- initially clean Si(111)-(2×2) adatom–rest-atom surface after adsorption of 7.8 F atoms per nm², reaction F(g) → F(surface), periodic surface cell, 1.53 nm² in area: rev-vdW-DF2//r2SCAN+rVV10 (remark: r2SCAN+rVV10 missed its lab check on metals; a rebuilt layer, which a real surface needn't reach) avg. reaction energy, zero to current coverage -5.65 eV
- ruthenium metal (space group P6_3/mmc, no. 194), defect pair of titanium and off-center fluorine, each replacing one ruthenium atom,, supercell of 96 sites, pair distance 1.95 Å, ideal sites 2.71 Å apart, 4 shared host neighbours, F with 4 neighbouring Ru: RPBE on rescaled r2SCAN geometries (remark: the same calculation in r2SCAN missed its lab check on indium's pairs in Cu and Ag; may include binding to the vacancy beside F; the interaction reaches far, so further shells and periodic images may matter) E$_{bind}$ (> 0 attractive, < 0 repulsive) 0.709 eV
- α-Al$_2$O$_3$ (space group R-3c), F dopant on an O site neighboring a Ge dopant on an Al site, charge -1, spin 1/2, about C1 symmetry, nucleus: F with 3 Al at 1.80 to 2.02 Å, part of the defect, 2.24 Å from the atom with the most spin: r2SCAN on HSE06 geometries (remark: this charge is never the stable one; in a test radical the isotropic part was over 25% off the all-electron value) a$_{iso}$(¹⁹F) -113 MHz, anisotropic ¹⁹F hyperfine constant b (A∥ = a + 2b) 24.4 MHz
- isolated B adatom on Rh(110): transition-state theory on r2SCAN+rVV10 with PBEsol's prefactor (remark: this method missed its lab check on barriers; the slab's magnetism may be an artefact) site-to-site jump frequency per path along the second-easiest direction at 25 °C 6.1e-10 s⁻¹, site-to-site jump frequency per path along the second-easiest direction at 100 °C 1.7e-05 s⁻¹, site-to-site jump frequency per path along the second-easiest direction at 250 °C 2.0 s⁻¹, site-to-site jump frequency per path along the second-easiest direction at 400 °C 1300 s⁻¹
- non-crystalline In-Zn oxide of metal composition In:Zn = 2:1, O atom (neighbours Zn at 2.04 Å (which has 4 O), In at 2.12 Å (5 O), In at 2.31 Å (5 O); 2.66 Å from the defect) at interstitial H (charge -1; as H on metal; nearest metals In at 1.9 Å, In at 2.0 Å, In at 2.2 Å, In at 3.0 Å and Zn at 3.3 Å): HSE06 on r2SCAN geometries (remark: such values missed their lab check; a learned potential made the glass; usually not the lowest form at this charge; includes a lasting rearrangement of the glass) ¹⁷O NMR quadrupolar coupling parameter C_Q -3.61 MHz, quadrupolar asymmetry 0.79
- BP (space group F-43m), interstitial Cu at the P core of the 30° Shockley partial, Burgers vector 1/6⟨112⟩, line along ⟨110⟩, glide plane (111), core structure: glide set, with its core atoms paired along the line, one defect per 12.8 Å of line: DFT (r2SCAN) (remark: this method missed its lab check in Si; includes the potential of a charged line, which depends on the cell) E$_b$ to the dislocation (E$_b$ > 0 attractive), E$_F$ at midgap, q$_{core}$ = -1, q$_{bulk}$ = +1 1.49 eV, E$_b$ to the dislocation (q = +1, E$_b$ > 0 attractive) 0.98 eV
- β-Ga$_2$O$_3$ (space group C2/m), Hf dopant on a Ga site neighboring a N dopant on an O site, charge-state-specific ground-state geometry: hybrid DFT (HSE06) (remark: not checked against measurements) change in defect formation energy at -1.5% volumetric strain under hydrostatic deformation, charge state 0 181 meV, change in defect formation energy at +1.5% volumetric strain under hydrostatic deformation, charge state 0 -175 meV, change in defect formation energy at -2% biaxial strain in the (001) plane for charge state 0 361 meV, change in defect formation energy at +2% biaxial strain in the (001) plane for charge state 0 -341 meV, strain-induced shift in formation energy for charge state q = 0, uniaxial stress along [100], ε = -1% 43 meV, strain-induced shift in formation energy for charge state q = 0, uniaxial stress along [100], ε = +1% -40 meV
- α-cristobalite SiO$_2$(101) surface with 4.9 single silanol groups per nm², loss peak (mostly the symmetric C-H stretch of CH3 bonded to Si) in the infrared difference spectrum (after less before, reacting groups only, field normal to the surface, 20 cm-1 line width) of the step O-SiMe3* + ZnEt2 → O-ZnEt* + SiMe3Et (earlier: SiMe3(NMe2) binds at O-H and loses NMe2 as HNMe2), computational cell 1.6 nm² in area: r2SCAN+rVV10 (remark: not checked against measurements; the product may have lower forms) infrared (IR) absorption intensity lost per simulation cell, as for one line of the same height 1.9 km/mol